DFT results

crystal; space group; case; method; remark; work function [eV]
(010) Ca3Ni2Ga3 surface; C2/m, No. 12; d_slab = 6.1 Å; DFT-r2SCAN; -; 3.55
(11-20) SrAu3 surface; R-3m, No. 166; d_slab = 9.3 Å; DFT-PBEsol; -; 4.27
(11-20) NiAl5 surface; P-3m1, No. 164; d_slab = 4.2 Å; DFT-r2SCAN; -; 4.40
(11-20) NiAgAl3 surface; R3m, No. 160; d_slab = 7.1 Å; BEEF-vdW; -; 4.33
(001) Sc2MnC2 surface; C2/m, No. 12; d_slab = 10.8 Å; SOGGA; -; 3.14
(110) CaYCu2Ga4 surface; Amm2, No. 38; d_slab = 8.9 Å; DFT-r2SCAN; -; 3.29
(11-20) Pd3AuSn6 surface; R-3m, No. 166; d_slab = 6.6 Å; DFT-PBEsol; -; 4.40
BaSnBi2; -; (001) film, about 9 Å thick (on the ordered crystal's own axes), with P for the outermost Bi; rMS-RPBEl; doubtful: the cells may differ in a second way, such as a distortion that only some of them made, so their differences needn't come from the stated change; 3.47
(10-10) Mg3Y3Ir2Au surface; P-62m, No. 189; d_slab = 19.1 Å; optB88-vdW; -; 3.16
(100) ZrMoO4 surface; Cmmm, No. 65; d_slab = 10.0 Å; DFT-r2SCAN; -; 4.87
(110) MgAgCuIn surface; F-43m, No. 216; d_slab = 4.6 Å; DFT-PBEsol; -; 4.09
CaGa2Al2; P4/nmm; (100) surface, 4.3 Å film; r²SCAN+rVV10; -; 4.02
(110) La2Rh2Ga surface; Cmce, No. 64; d_slab = 7.6 Å; DFT-r2SCAN; -; 3.07
(100) Ta2Ni3 surface; P4/nmm, No. 129; d_slab = 6.3 Å; HSEsol; -; 4.23
(110) TiTaMoRh surface; F-43m, No. 216; d_slab = 8.8 Å; r²SCAN+SOC; -; 4.59
Au2Sn3; R-3c; (10-11) surface, 11.7 Å film; DFT-PBEsol; -; 4.47
(100) AgCuAu2Sn2 surface; Immm, No. 71; d_slab = 4.0 Å; DFT-PBEsol; doubtful; 4.13
(110) Mg3Y2 surface; P4/mmm, No. 123; d_slab = 10.5 Å; DFT-r2SCAN; -; 3.62
Co3Pt4Ni; I4/mmm; (100) surface, 5.7 Å film; DFT-PBEsol; -; 5.31
HfZrMoIr; F-43m; (110) surface, 11.5 Å film; DFT-r2SCAN; -; 4.21
(11-20) RhPd surface; P3m1, No. 156; d_slab = 9.5 Å; optB88-vdW; -; 5.11
Hf4AlC2Te; P-6m2; (11-20) surface, 6.7 Å film; DFT-PBEsol; -; 3.66
(100) CaPtGeSi2 surface; I4mm, No. 107; d_slab = 10.7 Å; DFT-PBEsol; -; 4.11
(100) FePd3Cu surface; Cmcm, No. 63; d_slab = 5.8 Å; HISS; -; 4.71